Computed values

Calculations on one Cl2 molecule on free-standing monolayer h-BN with a ten-atom hole (two fused rings) whose 8 rim atoms each carry one H (at the permeation transition state, relaxed defect with two inequivalent sides, one labeled upper) with HSE06-D3(BJ) on r2SCAN+rVV10 geometries (remark: the molecule can also react with the sheet) yield a calculated Eg at Γ (94-atom periodic sheet) of 2.86 eV.